DFT results

1. Li$_{3}$NbS$_{2}$Se$_{2}$ (space group #35): HSE06 calculated band gap 3.44 eV
2. AgInOS (space group #14): evGW0@r2SCAN calculated band gap 1.28 eV
3. CoMn (space group #123): PBEsol+DMFT calculated band gap 0.00 eV
4. C6H4Br2O2Se (space group Pc), at 0.5 GPa: DD-r2SCANH calculated band gap 5.23 eV
5. C$_{10}$H$_{8}$Br$_{2}$F$_{2}$N$_{2}$Pd (space group #2), at 1 gigapascals: HSEsol calculated band gap 3.56 eV
6. C$_{22}$H$_{14}$N$_{2}$ (space group #14), at 2 gigapascals: DD-RSH-CAM calculated band gap 3.41 eV
7. TiVS$_{2}$ (space group #149): r2SCAN-L calculated band gap 0.00 eV
8. Ge2BiNbO6 (space group R3), on the lattice of Sn2BiNbO6: rev-vdW-DF2 calculated band gap 2.16 eV
9. hexagonal WSi$_{2}$, [1$\bar{1}$00] axis strained uniaxially by -0.8%: v2-sregTM (remark: doubtful: the gap is so narrow that the bands may be crossed or inverted) calculated band gap 0.08 eV [measured: WSi2 (hexagonal, P6222): band gap = 0.4 eV (film, from temperature dependence of resistivity, resistivity versus temperature)]
10. Co$_{2}$Ga$_{2}$Se$_{5}$ (space group #164), with the lattice vectors of Mn$_{2}$Ga$_{2}$Se$_{5}$: HSEsol calculated band gap 0.00 eV
11. MoSi2-type Ti$_{2}$Pd, +1.5% shear deformation between [100] and [001]: BEEF-vdW calculated band gap 0.00 eV
12. TiRuNi$_{3}$In$_{3}$ (space group #38): OFR2 calculated band gap 0.00 eV
13. Pb$_{3}$Nb$_{2}$O$_{8}$ (space group #166): optB88-vdW calculated band gap 3.02 eV [measured: Pb3Nb2O8 (phase not stated): band gap = 2.72 eV]
14. Cs2SiS3 (space group C2/m): PBEsol+D3 calculated band gap 2.87 eV
15. CdHg$_{3}$Zn$_{4}$Te$_{8}$ (space group #156): r2SCAN+rVV10 calculated band gap 0.40 eV
16. beta-Po: vdW-DF2 (remark: doubtful) calculated band gap 0.00 eV [measured: band gap = 0 eV (β, simple rhombohedral, metallic, no gap)]
17. HfHgS$_{2}$ (space group #166): B3PW91 calculated band gap 1.06 eV
18. Mn$_{3}$Si (space group #223), at 4 gigapascals: HISS calculated band gap 0.00 eV [measured: Mn3Si (Fm-3m) at ambient pressure: band gap = 0 eV (metallic, no gap)]
19. TaW$_{6}$Mo (space group #123): BLYP calculated band gap 0.00 eV
20. FeIr$_{4}$Si$_{2}$ (space group #166): PBEsol+DMFT calculated band gap 0.00 eV
21. Ga$_{4}$Al$_{3}$In$_{3}$P$_{4}$Sb$_{6}$ (space group #8): HSE06 calculated band gap 0.64 eV
22. Ta$_{6}$Mo (space group #139), at 6 gigapascals: r2SCAN calculated band gap 0.00 eV
23. Cd$_{3}$Zn$_{4}$SSe$_{6}$ (space group #8): CAM-B3LYP calculated band gap 4.58 eV
24. CHN$_{5}$O$_{3}$ (space group #9): HSE06+D3 calculated band gap 4.85 eV
25. Hf$_{4}$ZrS$_{10}$ (space group #12), +1.5% shear deformation between [010] and [001]: evGW0@r2SCAN calculated band gap 2.01 eV
26. La$_{2}$Ni$_{2}$SnSiAs$_{2}$ (space group #99), (001) biaxial strain, ε = -0.5%: LDA calculated band gap 0.00 eV
27. C$_{6}$H$_{14}$P$_{4}$O$_{4}$Te$_{2}$ (space group #2): HSE06+D3(BJ) calculated band gap 1.11 eV
28. SnF4 (space group C2/c), at 4 GPa: HSE06+D3 calculated band gap 5.56 eV
29. Ti$_{3}$SSe$_{3}$Te$_{2}$ (space group #156), with the lattice vectors of Hf$_{3}$SSe$_{3}$Te$_{2}$: r2SCAN+D3(BJ) calculated band gap 0.00 eV
30. Pb6S2SeTe3 (space group C2/m): r2SCAN calculated band gap 0.89 eV
31. Bi$_{2}$Sb$_{2}$STe$_{5}$ (space group #10), (001) biaxial strain, ε = +1.5%: r2SCAN+D3(BJ) calculated band gap 0.28 eV
32. Hf4Ru3Zn (space group P4/mmm), on the lattice of Hf4Fe3Zn: PBEsol calculated band gap 0.00 eV